First-principles data

SevenNet-l3i5 (machine-learned potential) gives V2ZrHfSi4 in Pmm2 (P = 5 GPa) (remark: doubtful: it relaxed to a cell whose proportions differ from the given one's by over 8%) a V/N of 15.2 Å³/atom.
r2SCAN predicts that MnLi2N2 in P-3m1 (uniaxial strain ε = -0.75% along [1-100]) has a unit-cell edge length a of 2.984 Å, a c of 5.318 Å, a D_calc of 3.904 g/cc, a mean NN distance of 1.936 Å, a shortest center-to-vertex distance in the Li coordination polyhedron of 1.913 Å and a maximum distance from Li to its first-shell neighbors of 1.918 Å.
r2SCAN predicts that half-Heusler ScPtSb in F-43m has a harmonic mean of the directional hole effective masses of 0.208 m₀, a G_VRH of 60.48 GPa, a Hill-averaged Young's modulus of 156.1 GPa, an elastic constant C11 of 191.3 GPa and an elastic constant C12 of 90.94 GPa.
PBEsol gives HgCdS2 in P3m1 (remark: without LO-TO splitting) an ω_max(Γ) of 291 cm-1.